DFT-r2SCAN gives stannite Cu2CdSnS4 in I-42m (-0.5% uniaxial strain along [110]) a volume of 21.2 Å³ per atom. DFT-r2SCAN gives Ir2SnPb7 in Cm, no. 8 (+1% equibiaxial strain in (001)) a volume of 26.7 Å³ per atom. DFT-r2SCAN gives MgCd5ZnTe7 in R3m, no. 160 (uniaxial [11-20] strain of +2%) a volume of 34.3 Å³ per atom. PET-OMat-S (machine-learned potential) gives Ag3Ir2Co5 in P3m1, no. 156 a volume of 13.8 Å³ per atom.